{"formula": "TaNb2Mo2", "sg": "I4/mmm", "xc": "DFT-r2SCAN", "magnetic moment [Bohr magnetons per atom]": 0.00}
{"formula": "B1 ZnO", "xc": "DFT-HSE06", "magnetic moment [Bohr magnetons per atom]": 0.00, "experimental value": "ZnO (P63mc): saturation moment per atom 0.0045 μB (298 K, defect-induced magnetism, 480 nm thick film, maximum versus thickness; bulk is diamagnetic, SQUID magnetometry)"}